Rb3W2O8 [C2/c]; r²SCAN (remark: the magnetic order is undecided); magnetization M: 0.08 μB per atom
TlGd4Al3Ta2O16 [P21/c]; r²SCAN; density: 8.08 g/cc; E_compound − E_competing phases: 31 meV atom⁻¹; E_coh per atom: 6.80 eV/atom